Computed values

TiV4Mo (F-43m), uniaxial [001] strain of +0.8%
functional: DFT-PBEsol
density of states within about 0.2 eV of the Fermi level: 1.351 states/eV per atom
energy relative to the unstrained cell: 0.246 meV/atom
uniaxial stress, positive in tension: 0.875 GPa

NiZn (P4/mmm), in the unit cell of PdZn
functional: RPBE
density of states within about 0.2 eV of the Fermi level: 0.405 states/eV per atom
mean Fermi velocity: 6.243 10⁵ m/s
shear modulus (Hill average): 32.64 GPa
largest spin moment on one atom: 0.000 μB
transverse speed of sound in a polycrystal: 2.170 km/s
elastic Debye temperature: 292.4 K

VWC2 (Pmm2), -4.5% biaxial strain parallel to (001), zero out-of-plane strain
functional: DFT-r2SCAN
density of states within about 0.2 eV of the Fermi level: 0.594 states/eV per atom
mean Fermi velocity: 3.415 10⁵ m/s
energy relative to the unstrained cell: 123.0 meV/atom
mean in-plane stress, positive in tension: -48.97 GPa

HfMoSe4 (P-4m2)
functional: TPSS
remark: doubtful
density of states within about 0.2 eV of the Fermi level: 0.216 states/eV per atom
spin polarisation near the Fermi level: 57.32 %

PtAu4 (Im-3m)
functional: DFT (LDA)
remark: doubtful
density of states within about 0.2 eV of the Fermi level: 0.466 states/eV per atom

LiMg (P4/mmm)
functional: vdW-DF
density of states within about 0.2 eV of the Fermi level: 0.414 states/eV per atom
mean Fermi velocity: 9.162 10⁵ m/s
shear modulus (Hill average): 16.64 GPa
Young's modulus (Hill average): 40.32 GPa
elastic constant C44: 31.90 GPa
Poisson's ratio (Hill average): 0.212

titanium(II) sulfide (TiS) (P63/mmc)
functional: MS2
density of states within about 0.2 eV of the Fermi level: 0.499 states/eV per atom

Mn2OSe (R-3m)
functional: BLYP
remark: doubtful
density of states within about 0.2 eV of the Fermi level: 0.018 states/eV per atom